First-principles data

Crystal, Symmetry, Functional, Mean atomic volume [A^3/atom]
PbGePBi, R3m, GGA-PBE, 32.0
GeSi₂, C2/m, PET-MAD-S 1.6 (machine-learned potential), 21.0